Simulation summary

At the r²SCAN level, Zr₂NbGa (space group P4/mmm) shows a plasma frequency ωp of 3.87 eV, an RMS Fermi velocity of 3.88 ×10⁵ m/s, a λ × ρ0 of 13.7 ×10⁻¹⁶ Ω m², a plasma frequency along the direction where it is lowest of 3.51 eV, a highest plasma frequency ωp in any direction of 4.51 eV and a ρ × λ (best axis) of 10.2 ×10⁻¹⁶ Ω m².

According to r2SCAN+rVV10, TlIn₅Se₈ (space group C2/m) has a principal EFG component Vzz at the Tl site of 10.8 ×10²¹ V/m² and an asymmetry parameter of the electric field gradient at Tl of 0.58.

At the r2SCAN+rVV10 level, Sr₂SnSe₄ (space group P2₁/c) shows an electron effective mass for density of states calculations of 0.32 m₀, a conduction-band effective DOS at 300 K of 4.6e+18 per cm³, a spacing of the two lowest CBs of 0.10 eV, an effective mass of a hole (m*h) of 1.9 m₀, a m*_DOS,h of 1.5 m₀ and a 300 K effective density of valence-band states NV of 4.8e+19 per cm³.

At the r²SCAN level, Lu₃Ru₂Hg (space group P4/mmm) shows an average Bader charge of Lu of 1.46 e, an average Bader charge of Ru of -1.64 e and an average Bader charge of Hg of -1.10 e.